| Compound | Space group | System | Method | Remark | Result |
|---|---|---|---|---|---|
| K3 O8 Ta1 | I-42m, No. 121 | +1.5% biaxial strain in the (001) plane | r2SCAN+D3(BJ)-ATM | - | average electron effective mass 1.48 m_0 |
| Cs4 Ge3 S3 | Fmm2, No. 42 | at 1.5 GPa | GGA-PBEsol | - | average volume per atom 32.7 A^3/atom |
| ilmenite-type MnSnO<sub>3</sub> | R-3, No. 148 | +1.5% shear strain between [11-20] and [0001] | GGA-PBEsol | not the ground state | magnetic moment 1.00 μB per atom |
| Co1 Mn1 Ni2 | Pmmm, No. 47 | -1% uniaxial strain along [100] | GGA-PBEsol | - | distance from Co to its farthest first-shell neighbor 2.468 angstrom; mean lateral strain ε<sub>lat</sub> 0.237 % |
| Br1 O1 Ti1 | - | two-dimensional (2D) nanosheet | LDA+U | - | average DOS within approximately ±0.2 eV of the Fermi level 0.514 states/eV per atom |
| Ba3Zr2O7 | I4/mmm | +3% shear strain between [110] and [001] | rigid-ion Morse (force field) | - | strain-induced change in total energy 1.780 meV per atom; shear component of the stress tensor 1.192 GPa |
| W3AgS3 | P63/m | - | PET-MAD-S 1.6 (machine-learned potential) | - | enthalpy of formation -0.27 eV/atom |
| Mo2 P4 Ta1 W1 | Amm2, No. 38 | -1% biaxial strain in the (001) plane | GGA-PBEsol | - | average volume per atom 14.3 A^3/atom |